First-principles data

| formula | symmetry | system | functional | remark | result |
|---|---|---|---|---|---|
| Al2Ni2TaGe | I4/mmm, No. 139 | - | HSE06 | - | D(E) averaged from about 0.4 eV below to about 0.4 eV above E_F 0.205 states/eV per atom |
| CrZr6Sb2 | P-62m, No. 189 | [1-100] axis strained by -1.5%, remaining dimensions unchanged | HSE06 | - | D(E) averaged from about 0.2 eV below to about 0.2 eV above E_F 0.472 states/eV per atom; ΔE vs. the undeformed cell 2.924 meV/atom; stress along the uniaxial loading direction (positive for tension) -2.963 GPa |
| Al3Cu3Ni | R3m, No. 160 | - | AM05 | doubtful: it includes the strain energy of another functional's geometry | heat of formation -0.2 eV per atom |
| C2N2Te3 | Pnma | +2.4% biaxial strain in the (100) plane | rVV10 | - | electron effective mass 0.61 m0 |
| OsLiCsO4 | I-4, No. 82 | - | HSE06 | - | calculated energy gap 2.2 eV |
| PtLaSbO6 | P312, No. 149 | - | LC-ωPBE | - | calculated energy gap 10.0 eV |
| AgTe2O5 | C2/c, No. 15 | (001) plane strained biaxially by +1.6%, remaining dimensions unchanged | rev-vdW-DF2 | - | D(E) averaged from about 0.4 eV below to about 0.4 eV above E_F 0.255 states/eV per atom; ΔE vs. the undeformed cell 2.519 meV/atom; mean in-plane stress σ_∥ (positive = tensile) 1.855 GPa |
| CuAgRhY3Mg3 | P-6, No. 174 | - | PBEsol | - | heat of formation -0.4 eV per atom |